Computed values

With r2SCAN, we obtain for a (100)-oriented KNaEuNbO5 surface (P4/nmm, tetragonal) (terminated by 2 O, with KNaEuNbO beneath, from the bulk band edges) an IP of 4.03 eV.
With HSE06, we obtain for the (110) surface of C4H8CuN4O8 (C2/c) (ending in 2 H over O, from the bulk band edges) an IP of 7.27 eV.
Calculations on a (0001)-oriented Ni2Ge(BO3)2 surface (R-3, rhombohedral) (terminated by a half layer of Ge, with BO3 beneath, from the bulk band edges) with HSE06 yield an IP of 6.11 eV.
Calculations on the (10-11) surface of Ba4HfRu3O12 (R-3m) (ending in half a plane of Hf over Ba, from the bulk band edges) with HSE06 yield an IP of 4.48 eV.
Calculations on a (011)-oriented RbAuUSe3 surface (Cmcm, orthorhombic) (Au-terminated, with Se beneath, from the bulk band edges) with r2SCAN+rVV10 yield an IP of 4.85 eV.
With HSE06, we obtain for a (010)-oriented AgMg2InSe4 surface (Cm, monoclinic) (AgMg2InSe4-terminated, with AgMg2InSe4 beneath, from the bulk band edges) an IP of 5.82 eV.
Calculations on a (100)-oriented SrMn2(PO4)2 surface (P-1, triclinic) (SrMn-terminated, with O, O, O, O and MnPO3 beneath, from the bulk band edges) with HSE06 yield an IP of 6.70 eV.
With r2SCAN+U, we obtain for a (100)-oriented Ba2MnUO6 surface (Fm-3m, cubic) (terminated by a half layer of Ba2O2, with MnUO4 beneath, from the bulk band edges) an IP of 2.82 eV.
Calculations on the (111) surface of Mg5CoO6 (C2/m) (ending in Mg2O2 over MgCoO2, from the bulk band edges) with r2SCAN+U yield an IP of 4.74 eV.
Calculations on a (011)-oriented BaTeO3 surface (P21/m, monoclinic) (Te-terminated, with O beneath, from the bulk band edges) with r2SCAN yield an IP of 5.42 eV.
Calculations on a (001)-oriented NaBC4O8 surface (Cmcm, orthorhombic) (O-terminated, with O and C beneath, from the bulk band edges) with HSE06 yield an IP of 8.99 eV.
Calculations on the (0001) surface of AlRhO3 (P63/mmc) (ending in half a plane of AlO over O, from the bulk band edges) with HSE06 yield an IP of 7.19 eV.
Calculations on a (001)-oriented Fe2(SeO4)3 surface (P21/c, monoclinic) (O-terminated, with O and 2 O beneath, from the bulk band edges) with HSE06 yield an IP of 9.92 eV.
Calculations on the (10-2) surface of Mg2B2O5 (P-1) (ending in O over O and Mg2B2O, from the bulk band edges) with HSE06 yield an IP of 7.71 eV.
With r2SCAN+rVV10, we obtain for a (110)-oriented Ba2SnS4 surface (P21/c, monoclinic) (Ba-terminated, with S beneath, from the bulk band edges) an IP of 4.52 eV.
With HSE06, we obtain for a (10-2)-oriented surface of Na(H3PO4)(H2PO4) (P21/c, monoclinic) (H-terminated, with H and O beneath, from the bulk band edges) an IP of 9.10 eV.
With HSE06, we obtain for a (01-12)-oriented huntite-type TbFe3(BO3)4 surface (O-terminated, with FeBO (out of TbFeB2O2), O and O beneath, from the bulk band edges) (remark: 4f levels left out) an IP of 7.88 eV.
Calculations on the (001) surface of CaC2O4 (Pmna) (ending in CaO over 2 O, from the bulk band edges) with HSE06 yield an IP of 6.51 eV.
Calculations on a (20-1)-oriented Na2Cu2ZrS4 surface (C2/m, monoclinic) (Cu-terminated, with Na beneath, from the bulk band edges) with r2SCAN yield an IP of 3.98 eV.
With r2SCAN+rVV10, we obtain for a (001)-oriented LiSrBi surface (Pnma, orthorhombic) (Sr-terminated, with Bi beneath, from the bulk band edges) an IP of 2.28 eV.
With r2SCAN, we obtain for a (10-10)-oriented KLiBeF4 surface (P63, hexagonal) (F-terminated, with 2 K beneath, from the bulk band edges) an IP of 7.98 eV.
Calculations on a (11-20)-oriented MgHgSeS surface (R3m, rhombohedral) (MgHgSeS-terminated, with MgHgSeS beneath, from the bulk band edges) with r2SCAN+rVV10 yield an IP of 5.47 eV.
With HSE06, we obtain for a (21-1)-oriented La15GdO24 surface (C2, monoclinic) (O-terminated, with 2 O beneath, from the bulk band edges) an IP of 5.93 eV.
Calculations on a (102)-oriented BaAg4Te3 surface (P4/mmm, tetragonal) (Ag-terminated, with AgTe beneath, from the bulk band edges) with HSE06 yield an IP of 4.66 eV.